Calculations on Mo thermal ALD process Mo(CH₂CHCHCH₂)₃/O₂/CH₃OH on Mo(110) (doses: 10 Pa for 2 s then 100 Pa for 10 s then 100 Pa for 10 s, with 5 s purges) with a mean-field microkinetic model on rev-vdW-DF2 (worse than guessing on published processes) (remark: this model missed its lab check; the precursor already loosens a ligand as it lands; the model has no sink for the precursor's carbon, so any that stays limits growth; saturation is unsure, as dense layers rebuild the surface; no growth of Mo, with solid MoO2 favoured; that may be false, as this functional puts deposition too far uphill) yield a net Mo growth per cycle (100 °C) of 0.00 atoms/nm².
Calculations on thermal MoSi₂ ALD on the Si termination of hexagonal MoSi₂(10-11) with MoF₆ in the first half-cycle and Si₂H₆ in the second (doses: 10 Pa for 2 s then 100 Pa for 10 s, with 5 s purges) with a mean-field microkinetic model on rev-vdW-DF2 (worse than guessing on published processes) (remark: this model missed its lab check; some by-products' volatility is assumed; saturation is unsure, as dense layers rebuild the surface; self-limited growth) yield a net Mo growth per cycle (100 °C) of 1.8 atoms/nm² and a net Si growth per cycle (100 °C) of 2.8 atoms/nm².